Simulation summary

- Ag3PS4 (space group Pmn21), electrons: r2SCAN + spin-orbit coupling S (300 K, doping 1e+18 cm⁻³) -316 uV/K, S (300 K, doping 1e+19 cm⁻³) -138 uV/K, S (300 K, doping 1e+20 cm⁻³) -38 uV/K